Calculated properties

With DFT-PBEsol, we obtain for Nb₂CSi (space group P6₃/mmc, hexagonal) a calculated bandgap energy of 0.0 eV. Calculations on CrPt₅(110) (space group P4/mmm, tetragonal) (film 7.7 angstroms in thickness) with PET-OMat-S (machine-learned potential) yield a γ_surf of 2.1 J/m^2. Calculations on Mg₁₂PtIn₃ (space group P4/mmm, tetragonal) with revTPSS yield a DOS within ~0.4 eV of EF of 0.419 states/eV per atom. With DFT-HSE06, we obtain for Hf₂CrIn (space group P4/mmm, tetragonal) (remark: doubtful: it includes the strain energy of another functional's geometry) a formation energy from the elements of 0.1 eV/atom. Calculations on ordered ZnSe₀.₅Te₀.₅(010) (space group Cm, monoclinic) (film 6.2 angstroms in thickness) with DFT-r2SCAN yield a CBM depth below vacuum of 3.5 eV. Calculations on Sc₂PBi (space group R-3m, rhombohedral) with HISS yield a calculated bandgap energy of 0.0 eV. Calculations on In₂AlN₃ (space group P3m1, trigonal) with DFT-PBEsol yield a calculated widest gap in the density of states around EF of 0.335 eV and a calculated ε(lowest unoccupied) − ε(highest occupied) of 0.335 eV. With PBEsol+U, we obtain for Hf at the Ta position in M'-type GdTaO₄ (dopant: Hf, 25%) a M_tot per cell of 27.05 Bohr magnetons and a largest local magnetic moment (spin contribution) of 6.847 Bohr magnetons.